DFT results

Formula & Space group & System & Method & Remark & Result \\
\hline
cubic Cs2LiTlCl6 & Fm-3m, cubic & (001) biaxial strain, ε∥ = +1.5%, ε⊥ = 0 & r2SCAN meta-GGA & - & static k value 23 \\
hexagonal Ta3Ti3Ge2Si & P-62m, hexagonal & using the Zr3Ti3Ge2Si cell parameters & r2SCAN meta-GGA & doubtful & basal-plane resistivity due to electron-phonon scattering at 300 K 195.7 micro-ohm cm; e-ph resistivity at 300 K (I ∥ c) 297.4 micro-ohm cm; electron-phonon interaction constant lambda 0.617; electronic mean free path at T = 300 K 1.484 nm \\